DFT results

Formula & Symmetry & System & Method & Remark & Fermi contact term for ⁶⁹Ga [MHz] & Anisotropic part (A∥ − a$_{iso}$)/2 of the ⁶⁹Ga hyperfine interaction [MHz] \\
\hline
beta-Ga2O3 & C2/m & Al on Ga's site next to Ca on Ga's site, charge +1, spin 1, on the Ga site with 6 O at a mean 2.00 Å and the Ga site with 6 O at a mean 2.00 Å, about C1 symmetry, nucleus: Ga with 4 O at 1.80 to 1.90 Å, 1.9 Å from the atom with the most spin & DD-PBE0 on HSE06 geometries & the isotropic part lacks core polarization & -37.5 & 1.00 \\
wurtzite gallium(III) nitride & - & (Ca$_{\mathrm{Ga}}$–Zn$_{\mathrm{Ga}}$) defect complex, charge -1, spin 1/2, about Cs symmetry, nucleus: Ga with 4 N at 1.94 to 1.95 Å, 3.35 Å from the atom with the most spin & r2SCAN on HSE06 geometries & the isotropic part lacks core polarization; in a test radical the isotropic part was over 25% off the all-electron value & -10.1 & 0.50 \\
diamond cubic Si & Fd-3m & Ga on Si's site next to Se on Si's site, charge 0, spin 1/2, about C3v symmetry, nucleus: Ga with 3 Si at 2.38 Å and 1 Se at 2.63 Å, part of the defect, 4.11 Å from the atom with the most spin & PBEsol on HSE06 geometries & probably depends on the cell's size; the isotropic part lacks core polarization & 8.85 & 5.92 \\
alpha-aluminium oxide & - & (Ga$_{\mathrm{Al}}$–Hf$_{\mathrm{Al}}$) defect complex, charge 0, spin 1/2, about C3 symmetry, nucleus: Ga with 3 O at 1.87 Å, part of the defect and with the most spin & DD-PBE0 on HSE06 geometries & this charge is never the stable one; the isotropic part lacks core polarization & 3835 & 77.1 \\